DFT results

When CH3CH(CH3)CH(CH3)CH3* dissociation to CH3CH(CH3)C(CH3)CH3* + H* at the (10-15) surface of ruthenium is calculated with rev-vdW-DF2 (remark: this method missed its lab check), the activation energy from the adsorbed reactant is 0.42 eV and the TS energy vs. gas-phase reactant is -0.48 eV. We ran RPBE//rev-vdW-DF2 on the reaction CH3F* → CH3* + F* on Mo/N-terminated β-Mo2N(001) and found that its activation energy from the adsorbed reactant is 0.89 eV and its TS energy vs. gas-phase reactant is 0.92 eV. When the reaction C2H2* → CHC* + H* on N/Ti-terminated TiN(100) is calculated with r2SCAN+rVV10//rev-vdW-DF2 (remark: the same calculation in rev-vdW-DF2 missed its lab check), the activation energy from the adsorbed reactant is 1.14 eV and the TS energy vs. gas-phase reactant is 0.27 eV. When BN(CH3)2* dissociation to N(CH3)2* + B* at the (321) surface of molybdenum is calculated with optB88-vdW//rev-vdW-DF2 (remark: the same calculation in rev-vdW-DF2 missed its lab check), the activation energy from the adsorbed reactant is 1.21 eV. We ran rev-vdW-DF2 on CH3C(CH)O* → CH2C(CH)O* + H* on the Si-terminated NiSi2(111) surface (remark: this method missed its lab check) and found that its activation energy from the adsorbed reactant is 1.05 eV. When Al(CH3)BrCl* → Al(CH3)Cl* + Br* on the Al-terminated Al3Ta(110) surface is calculated with RPBE//rev-vdW-DF2, the activation energy from the adsorbed reactant is 0.34 eV and the TS energy vs. gas-phase reactant is -0.84 eV. We ran optB88-vdW//rev-vdW-DF2 on the reaction Ir(CH2CHCH2)* → Ir(CH2CHCH)* + H* on Si-terminated IrSi(011) (axes b < a < c) (remark: the same calculation in rev-vdW-DF2 missed its lab check; the barrier may be too low, as DFT didn't follow the whole path) and found that its activation energy from the adsorbed reactant is 1.56 eV. When CH2N* dissociation to CH2* + N* at the (111) surface of rhodium is calculated with r2SCAN+rVV10//rev-vdW-DF2 (remark: the same calculation in rev-vdW-DF2 missed its lab check; the slab's lower magnetic state isn't used), the activation energy from the adsorbed reactant is 1.57 eV. We ran RPBE//rev-vdW-DF2 on Si2H6* → 2 SiH3* on Ni/Si-terminated NiSi(111) (remark: the reactant is unbound in this method, so this means little) and found that its activation energy from the adsorbed reactant is 0.62 eV. We ran rev-vdW-DF2 on loss of one H atom from adsorbed CH3CHCH2 to the surface, forming CH3CCH2* and H*, on Al-terminated CuAl2(001) (θ phase) (remark: this method missed its lab check) and found that its activation energy from the adsorbed reactant is 1.26 eV and its TS energy vs. gas-phase reactant is 0.17 eV. When N(CH3)2 ligand dissociation on Al/Sc-terminated Al3Sc(111) (Al(N(CH3)2)Cl* → AlCl* + N(CH3)2*) is calculated with rev-vdW-DF2 (remark: this method missed its lab check), the activation energy from the adsorbed reactant is 0.69 eV. When the reaction CO* → C* + O* on Ni-terminated δ-Ni2Si(100) (axes b < a < c) is calculated with optB88-vdW//rev-vdW-DF2 (remark: the same calculation in rev-vdW-DF2 missed its lab check; the surface itself rearranges; a much lower path may exist), the activation energy from the adsorbed reactant is 2.23 eV and the TS energy vs. gas-phase reactant is 0.45 eV. We ran r2SCAN+rVV10//rev-vdW-DF2 on the reaction Al(C2H5)(acac)* → Al(acac)* + C2H5* on Al/Ir-terminated IrAl(110) (acac: acetylacetonate) (remark: the same calculation in rev-vdW-DF2 missed its lab check) and found that its activation energy from the adsorbed reactant is 0.83 eV. We ran RPBE//rev-vdW-DF2 on CHC* → CH* + C* on Si-terminated TaSi2(10-12) and found that its activation energy from the adsorbed reactant is 1.18 eV. When the reaction cyclo[CH2CH2CH2CH2CH2]* → cyclo[CH2CH2CH2CH2CH]* + H* on Si-terminated Mo3Si(110) is calculated with optB88-vdW//rev-vdW-DF2 (remark: the same calculation in rev-vdW-DF2 missed its lab check; the barrier may be too low, as DFT didn't follow the whole path), the activation energy from the adsorbed reactant is 1.12 eV and the TS energy vs. gas-phase reactant is 0.55 eV. When the step c-[C(CH2)CHCHCHCH](ad) → c-[C(CH2)CCHCHCH](ad) + H(ad) on the Si-terminated (011) facet of PtSi (b < a < c) is calculated with RPBE//rev-vdW-DF2 (remark: only an estimate, as no saddle converged), the activation energy from the adsorbed reactant is 1.34 eV and the TS energy vs. gas-phase reactant is -0.30 eV. When the reaction CH3C(CH2)(CH3)N* → CH3C(CH2)CH3* + N* on Si-terminated tetragonal MoSi2(112) is calculated with RPBE//rev-vdW-DF2 (remark: the surface itself rearranges), the activation energy from the adsorbed reactant is 0.57 eV. We ran r2SCAN+rVV10//rev-vdW-DF2 on the reaction Al(CH3CH(CH2)CH3)2(CH3)* → Al(CH3CH(CH2)CH3)(CH3)* + CH3CH(CH2)CH3* on Al-terminated γ-TiAl(110) (remark: the same calculation in rev-vdW-DF2 missed its lab check; the slab's lower magnetic state isn't used) and found that its activation energy from the adsorbed reactant is 0.15 eV and its TS energy vs. gas-phase reactant is -1.23 eV. When decomposition of adsorbed CH2C to adsorbed CH2 and adsorbed atomic carbon on the Ni(111) surface is calculated with optB88-vdW//rev-vdW-DF2 (remark: the same calculation in rev-vdW-DF2 missed its lab check), the activation energy from the adsorbed reactant is 1.68 eV. When splitting of chemisorbed SiCl2CH3 into adsorbed SiClCH3 and a chlorine adatom on Si-terminated C54-type TiSi2(111) is calculated with r2SCAN+rVV10//rev-vdW-DF2 (remark: the same calculation in rev-vdW-DF2 missed its lab check), the activation energy from the adsorbed reactant is 0.16 eV. We ran rev-vdW-DF2 on SiCH3* dissociation to CH3* + Si* at the (110) surface of tungsten (remark: this method missed its lab check) and found that its activation energy from the adsorbed reactant is 1.18 eV. When CH3NC(CH3)NCH2(a) → CH3NC(CH3)NCH(a) + H(a) on NiAl(110)-Al/Ni is calculated with r2SCAN+rVV10//rev-vdW-DF2 (remark: the same calculation in rev-vdW-DF2 missed its lab check), the activation energy from the adsorbed reactant is 0.68 eV and the TS energy vs. gas-phase reactant is -2.03 eV. When HCHO_ad → HCO_ad + H_ad on the (010) facet of ScSi terminated by both Sc and Si (axis lengths c < a < b) is calculated with optB88-vdW//rev-vdW-DF2 (remark: the same calculation in rev-vdW-DF2 missed its lab check), the activation energy from the adsorbed reactant is 0.96 eV and the TS energy vs. gas-phase reactant is -1.26 eV. When the reaction NbH3Cp2* → NbH3(Cp)* + (Cp)* on Si-terminated NbSi2(10-12) is calculated with optB88-vdW//rev-vdW-DF2 (remark: the same calculation in rev-vdW-DF2 missed its lab check), the activation energy from the adsorbed reactant is 0.44 eV and the TS energy vs. gas-phase reactant is -1.11 eV.